Simulation summary

Mg6PAs3 (R-3m, no. 166) by PBEsol → formation energy per atom -0.45 eV atom⁻¹
silicon carbide (P-6m2, no. 187) by PBE → formation energy per atom 1.04 eV atom⁻¹; vs measured: SiC (phase not stated): formation enthalpy = -65.3 kJ/mol, or -0.338 eV/atom (298 K)